First-principles data

An interstitial chlorine atom (Cl_i) in Al4Sb3As (P-43m, #215) (alloy with an ordered atomic arrangement) was studied in DD-RSH-CAM, where its Cl–Al nearest-neighbour bond length for charge +1 equals 2.26 angstrom.